First-principles data

Formula, Functional, Remark, Result
atomic oxygen on the Co monolayer supported on Cu(111), "BEEF-vdW (VASP, free layers: 2, k points: 12, layers: 4)", -, E_ads(O) at 1/4 ML -2.75 eV; wavenumber of the perpendicular mode of adsorbed O at 1/4 ML 436 cm-1
"B hopping along Si¹⁺-Si³⁺-O at a Si(110)/SiO2 interface, model E (entry 16: Si-Si 2.34 Å, Si-O-Si 128°) with charge +1", hybrid DFT (HSE06), -, hop reaction energy (E_FS − E_IS) -0.330 eV
"Ga-for-Si substitution in layer 3 of wide a-Ti0.50(Si,Ge)0.50/Si0.5Ge0.5 interface sample 7 (site 1, NN: 3 Ge + 1 Si)", DFT (r2SCAN), -, excess volume introduced by the dopant 0.219 Å³; post-dopant-removal residual energy 0.0014 eV; magnitude of the residual volume change ΔV_res after dopant removal 0.29 Å³
"Cu Σ11(113) GB + C_i (site 1, 3× supercell)", DFT (r2SCAN), -, excess free volume 0.234 Å; specific grain boundary resistance 0.445 fΩ m²
"P for Si in plane 1 (site 3, with 2 Ti, 1 Ge and 2 Si as neighbours) at a contact of amorphous Ti0.62(Si,Ge)0.38 on Si0.5Ge0.5, sample 1", "r²SCAN (VASP, relaxed, cells: 2)", -, segregation energy with respect to a bulk site -1.27 eV; ΔΦ_Bn -0.134 eV; excess volume introduced by the dopant -2.69 Å³
chemisorbed oxygen on Cu/Ni(111) capped with one monolayer of Ni (+4.8% strain), "r²SCAN (VASP, free layers: 2, k points: 12, layers: 4)", -, E_ads(O) at 1/4 ML -3.06 eV; wavenumber of the perpendicular mode of adsorbed O at 1/4 ML 469 cm-1
"B_Si at the a-Ti0.50Si0.50/Si contact (plane 4, site 1, 4 Si neighbours, sample 1)", DFT (r2SCAN), -, excess volume introduced by the dopant -12.5 Å³; post-dopant-removal residual energy 0.00048 eV; magnitude of the residual volume change ΔV_res after dopant removal 0.0080 Å³
formation of H3Si–GaH–Cl by insertion of GaH into H3Si–Cl, CCSD(T) at the basis limit, -, barrier to insertion 49.70 kJ mol⁻¹; overall reaction energy -110.02 kJ mol⁻¹
"oxygen on Mo(110), after 1000 L of O2 at 250 K", the mean of r²SCAN and BEEF-vdW, -, E_ads of the last O atoms -3.22 eV; integral adsorption energy per O atom -3.78 eV
(11-24) grain boundary in Ru with interstitial S at site 2, "r²SCAN (VASP, on a learned potential's structure, coarse mesh)", -, E_seg per defect -1.92 eV; GB energy 1.04 J/m^2
"elementary arsenic diffusion step from O to O past Si⁴⁺ at the interface of SiO2 with (111)-oriented silicon (structural model A, site 8, Si-O-Si bridges of 131° and 117°)", "HSE06 (VASP, on relaxed structures, arrangements: 3)", -, formation energy E_f relative to the atom in bulk crystalline Si 3.78 eV
chemisorbed oxygen on W/Mo(110) capped with one monolayer of Mo (+1.6% strain), the mean of r²SCAN and BEEF-vdW, -, E_ads(O) at 1/4 ML -4.31 eV; wavenumber of the perpendicular mode of adsorbed O at 1/4 ML 476 cm-1; energy change ΔE for reversing the order of the top two layers beneath an oxygen adlayer 0.12 eV per atom
"B substituting for Ge in the film of an amorphous Ti0.33(Si,Ge)0.67 contact on Si0.5Ge0.5 (site 1, 1 Ti and 4 Ge neighbors, sample 2)", DFT (r2SCAN), -, excess volume introduced by the dopant -9.99 Å³; post-dopant-removal residual energy -0.00038 eV; magnitude of the residual volume change ΔV_res after dopant removal 0.10 Å³
a (10-11) grain boundary in Ru with O for its roomy atom, "LDA (SIESTA, unrelaxed, basis: single-ζ polarised, mesh ang: 24, reach ang: 9, transmission mesh ang: 90)", -, specific grain boundary resistance 0.738 fΩ m²
"Ge-site As impurity in the amorphous overlayer of Ti0.62(Si,Ge)0.38/Si0.5Ge0.5 contact sample #1 (site #4, neighbors Ti ×4, Ge ×1, Si ×2)", "r²SCAN (VASP, unrelaxed)", -, segregation energy with respect to a bulk site -1.10 eV; ΔΦ_Bn -0.034 eV
"O2 on Ru(0001), with oxygen at 3/8 ML, away from the pair", the mean of r²SCAN and BEEF-vdW, -, ΔE‡(O2 dissociation) 0.00 eV; energy of dissociative adsorption of O2 -4.03 eV; surface work function (WF) before interaction with the incident O2 5.73 eV
"S_Si at the a-Ni0.50Si0.50/Si contact (plane 2, site 2, 4 Si neighbours, sample 4)", DFT (r2SCAN), -, excess volume introduced by the dopant 4.06 Å³; post-dopant-removal residual energy -7e-05 eV; magnitude of the residual volume change ΔV_res after dopant removal 0.27 Å³
substitutional Sb on Si site 1 (1 Ti and 3 Si neighbors) in the film of the amorphous Ti0.50Si0.50/Si contact (sample 4), "HSE06 (VASP, unrelaxed, k points: 2, spin orbit: False)", -, segregation energy with respect to a bulk site -0.77 eV; ΔΦ_Bn -0.127 eV
"Ga jump along Si(0)-Si(2+)-O in model B of the SiO2/Si(001) interface (entry 34, with Si-Si distance 2.34 Å and Si-O-Si angle 145°)", "r²SCAN (VASP, relaxed, mesh: 4)", -, formation energy E_f relative to the atom in bulk crystalline Si 2.48 eV
formation of H3CH2Si–AlH–OH from AlH and H3CH2Si–OH by insertion, "CCSD(T) (Psi4, jul-cc-pV(D+d)Z)", -, barrier to insertion 23.20 kJ mol⁻¹
(11-24) grain boundary in Ru with interstitial N at site 2, PET-MAD (a learned potential), -, E_seg per defect -0.84 eV; excess free volume 0.493 Å
"Ga-doped a-Ti0.50Si0.50/Si contact sample 7 (dopant on Si site 3, layer 2, coordination: 1 Ti + 4 Si)", "r²SCAN (our DFT code, on VASP's structure)", -, segregation energy with respect to a bulk site -1.12 eV; ΔΦ_Bn 0.190 eV
a Σ5(310) grain boundary in Rh with B in hole 1, "HSE06 (our DFT code, on a learned potential's structure, coarse mesh)", -, E_seg per defect -1.19 eV
"O hopping along NH(for O)-Ge(for Si⁴⁺)-CH2(for O) in amorphous SiO2, model B (around 1: Si-O-Si 117° and 130°) at -2.1% strain", "HSE06 (CP2K, on relaxed structures)", -, activation barrier E_a for the diffusion jump 2.76 eV
"Sb hopping along Si⁰-Si²⁺-O at a Si(001)/SiO2 interface, model B (entry 62: Si-Si 2.35 Å, Si-O-Si 160°)", hybrid DFT (HSE06), -, formation energy E_f relative to the atom in bulk crystalline Si 3.31 eV
a Σ3(111) grain boundary in Mo with O in hole 1 and C in hole 3, DFT (r2SCAN), -, excess free volume 0.868 Å; specific grain boundary resistance 1.868 fΩ m²
"Sb substituting for Si in atomic layer 1 (site 1, coordinated by 3 Ti, 2 Ge and 1 Si) in sample 3 of an amorphous Ti0.62(Si,Ge)0.38 contact on Si0.5Ge0.5", "r²SCAN (VASP, relaxed)", -, segregation energy with respect to a bulk site -1.38 eV; ΔΦ_Bn 0.033 eV; excess volume introduced by the dopant 6.94 Å³
chemisorbed oxygen on Ru/Ir(111) capped with one monolayer of Ir (+1% strain), "BEEF-vdW (Quantum ESPRESSO, free layers: 2, k points: 12, layers: 6)", -, E_ads(O) at 1/4 ML -1.48 eV; Φ(1/4 ML) − Φ(clean) 0.14 eV
"one carbon atom moving along the Ge-O-Si⁴⁺ linkage (one Si⁴⁺ replaced by Ge) in the amorphous SiO2 network (model A, across 31, 142° Si-O-Si angle)", "r²SCAN (CP2K, relaxed, arrangements: 5, cutoff ry: 1200, force limit: 0.025)", -, formation energy E_f relative to the atom in bulk crystalline Si 3.57 eV
O on the Ir(111)-supported Al monolayer with an interlayer of Os (slab strained by +1%), "BEEF-vdW (VASP, cutoff ev: 600, free layers: 3, k points: 12, layers: 6, spin orbit: False)", -, E_ads(O) at 1/4 ML -4.63 eV; wavenumber of the perpendicular mode of adsorbed O at 1/4 ML 462 cm-1
"a Σ19(331) grain boundary in Cu, second form, with O in hole 1", PET-MAD (a learned potential), -, E_seg per defect -0.88 eV; GB energy 0.59 J/m^2; excess free volume 0.409 Å
oxygen on the (110) face of tantalum after a 300-langmuir dose of O2 at 600 K, kinetic Monte Carlo on the mean of r²SCAN and BEEF-vdW, a saddle wasn't confirmed, Θ(O) 1 ML